| crystal | space group | functional | lattice parameter a [Å] | lattice constant c [Å] | density [g/cc] | mean nearest-neighbour (NN) spacing [Å] | shortest Se–neighbor distance in the first coordination shell [Å] | largest Se–ligand distance in the first coordination shell [Å] | measured |
|---|---|---|---|---|---|---|---|---|---|
| SrSeO4 (strontium selenate) | No. 88 | DFT-r2SCAN | 5.237 | 12.18 | 4.585 | 1.806 | 1.647 | 1.647 | SrSeO4 (monoclinic, P21/c): density 4.23 g/cm³ |